formula	symmetry	method	result
UAs2	P4/nmm	r2SCAN	U 6d partial density of states at the Fermi level per eV per U atom 0.10; U 5f partial density of states at the Fermi level per eV per U atom 0.91; As 4s partial density of states at the Fermi level per eV per As atom 0.017; As 4p partial density of states at the Fermi level per eV per As atom 0.15
KPuBr5	C2/c	r2SCAN+rVV10	effective mass of electrons 16.00 m_e
Ni2HfSn	P63/mmc	r2SCAN	D(EF) 0.71 per eV per atom
Na3TcBr8	C222	r2SCAN+rVV10	heat of formation -1.05 eV atom⁻¹